DFT results

Compound; Symmetry; Case; Method; Remark; Classical e⁻ capture barrier (CCD curve crossing, q_initial = -2) [eV]
monoclinic HfO₂; P2₁/c; Mg(Hf)–Hᵢ center, spin state with total moment 1 μB for defect charge -2 and 0 μB for defect charge -3, metastable form of the defect at charge -2; DFT-r2SCAN; "one charge is never the lowest (negative U); the pair isn't bound at some charges; one vibration describes it poorly; such barriers missed their lab check, and real ones can be far lower"; 0.31